When Ba$_2$S$_3$ in Ibam is calculated with HSE06, the calculated least direct gap is 3.03 eV. We ran r2SCAN on ScZr$_2$Zn in P4/mmm and found that its formation energy is -0.09 eV/atom. When InBF4 in I41/amd is calculated with HSE06, the calculated band gap is 5.34 eV. We ran HSE06 on MgGaSbTe in R3m and found that its calculated least direct gap is 1.09 eV. We ran HSE06 on RbGaF$_4$ in P4/mbm and found that its calculated least direct gap is 8.22 eV. We ran an independent-particle absorption spectrum (r²SCAN, shifted to HSE06's gap) on Cd(HCO2)(OH) in Pmn21 (gap: HSE06, wavelength: 589, thickness: 500) and found that its calculated height of the onset of absorption above the band gap is 0.17 eV, its spread of the onset of absorption between polarisations is 0.31 eV, its absorption coefficient at 589 nm is 0.00 per μm, its limiting solar efficiency of a film 500 nm thick is 0.0 %, its refractive index at 589 nm is 1.71 and its birefringence at 589 nm is 0.178. We ran r²SCAN+rVV10 on LiTlHgTe$_2$ in I$\bar{4}$m2 and found that its magnetic moment is 0.00 μB/atom. When Ti2MoP2H2 in R-3m is calculated with r2SCAN, the volume is 11.5 Å³/atom. We ran r2SCAN on BaPaNi$_2$P$_2$ in P$\bar{3}$m1 and found that its density is 7.84 g/cm³, its cohesive energy is 5.17 eV/atom and its states at Fermi level is 0.62 per eV per atom. We ran r2SCAN on LiMo$_2$S$_4$ in I4$_1$22 (wavelength: 633, thickness: 10) and found that its mean absorption of a small sphere in water from 400 to 700 nm is 10.8 μm² per μm³, its mean absorption of a small sphere in water from 700 to 1350 nm is 4.8 μm² per μm³ and its mean ε2 of the transitions between bands from 800 to 2500 nm is 6.7. When ScCoC$_2$ in P4/nmm is calculated with phonons alone in PBEsol, at 300 K, the mean free path of electrons at 300 K is 25.5 nm. We ran r2SCAN on CaYbF4 in P4/nmm and found that its volume is 13.8 Å³/atom. We ran r²SCAN+rVV10 on SrAlGeH in P3m1 and found that its volume is 19.2 Å³/atom. When CaLa3ON3 in R3m is calculated with r²SCAN+rVV10, the volume is 17.5 Å³/atom. We ran r2SCAN on ZnBe(CN2)2 in Cm and found that its formation energy is -0.32 eV/atom. When Ge$_2$Te$_3$I$_4$ in C2/m is calculated with r²SCAN+D4, the density-of-states mass of the electrons is 0.41 mₑ, the electrons' least distance to the next band, among the states near their edge is 0.45 eV, the electron mass in the lightest direction is 0.26 mₑ, the electron mass in the heaviest direction is 0.97 mₑ, the electrons' distance to the next band at their edge is 0.64 eV and the density-of-states mass of the holes is 3.15 mₑ. When BaGa$_3$Sn in I4mm is calculated with r2SCAN, the resistivity at 300 K is 20.4 μΩ cm. When hexagonal GST-225 is calculated with optB86b-vdW, the formation energy is -0.11 eV/atom. Experiment gives it a formation enthalpy of -96.16 kJ/mol (layered tetradymite-like, 298 K, silver-saturated, extrapolated from 455-505 K, EMF of galvanic cells). When IrPd$_3$Pt$_4$P in Cmcm is calculated with PBEsol, the magnetic moment is 0.00 μB/atom. When SrLaIrN$_2$ in I4mm is calculated with r2SCAN, the formation energy is -0.94 eV/atom. When AgCdScI$_6$ in P312 is calculated with r²SCAN+rVV10, the density is 5.48 g/cm³, the energy above competing phases is 76 meV/atom and the cohesive energy is 2.80 eV/atom. When MgAs$_2$O$_6$ in P$\bar{3}$1m is calculated with r2SCAN, the magnetic moment is 0.00 μB/atom. We ran r²SCAN, from the optical spectrum on Lu3Ni2B2N3 in I4/mmm and found that its plasma energy of the free electrons is 3.73 eV. When Sr$_2$GeP$_4$ in I$\bar{4}$2d is calculated with r2SCAN, the magnetic moment is 0.00 μB/atom.